DFT results

NiGaP (space group F4̄3m, no. 216)
functional: LDA
C44: 44.47 GPa
polycrystalline Poisson's ratio ν (Hill average): 0.396
longitudinal wave velocity of the polycrystalline aggregate: 5.508 km s⁻¹
shear sound speed (polycrystalline): 2.289 km s⁻¹
Debye temperature ΘD from the average sound velocity: 323.8 K

Mn₅Os (space group Cmmm, no. 65)
functional: PBEsol+DMFT
computed E_gap: 0.00 eV